Computed values

* Ag₂BeSiSe₄ (space group I-4, No. 82), donors: 10, acceptors: 10, bias: 0.3: Kwant, on bands from HSE06 with spin-orbit coupling tunnelling current at a reverse bias of 0.3 V 2.7 log₁₀ of A/cm², zero-bias tunneling resistance -2.4 log₁₀ of Ω cm², forward-bias peak tunneling current 0.8 log₁₀ of A/cm²
* Ag₄MgBeSi₂Se₈ (space group P-4, No. 81), donors: 10, acceptors: 10, bias: 0.3: Kwant, on bands from HSE06 with spin-orbit coupling tunnelling current at a reverse bias of 0.3 V 3.1 log₁₀ of A/cm², zero-bias tunneling resistance -2.2 log₁₀ of Ω cm², forward-bias peak tunneling current 0.4 log₁₀ of A/cm²
* Cd₂ZnGa₃As₃S₃ (space group Pmm2, No. 25), donors: 5, acceptors: 5, bias: 0.3: Kwant, on bands from HSE06 with spin-orbit coupling tunnelling current at a reverse bias of 0.3 V 5.4 log₁₀ of A/cm², zero-bias tunneling resistance -5.3 log₁₀ of Ω cm², forward-bias peak tunneling current 3.9 log₁₀ of A/cm²
* InGaAsP (space group I212121), donors: 5, acceptors: 5, bias: 0.3: Kwant, on bands from HSE06 with spin-orbit coupling tunnelling current at a reverse bias of 0.3 V 5 log₁₀ of A/cm², zero-bias tunneling resistance -5 log₁₀ of Ω cm², forward-bias peak tunneling current 3.6 log₁₀ of A/cm²